First-principles data

AM05 predicts that Ge2N2O (Cmc21) (-2% biaxial strain in the (010) plane) has a hole eff. mass (directional harmonic avg.) of 1.516 m_e. DFT-PBE gives 4H-silicon carbide (at 15 GPa) a static dielectric constant of 10.2. In the lab, SiC (4H, P63mc) at ambient pressure shows a static permittivity of 9.7 (300 K).